First-principles data

DFT (r2SCAN) run on Mg5Rh2Zn5 (space group C2/m) finished: mean Bader basin volume (Mg) = 6.5 Å³, mean Bader basin volume (Rh) = 26.2 Å³, mean Bader basin volume (Zn) = 23.0 Å³
hybrid DFT (HSE06) run on cubic Cs2NaAsBr6 (space group Fm-3m, no. 225) finished: theoretical least direct gap = 3.44 eV, theoretical band gap with spin-orbit coupling = 3.15 eV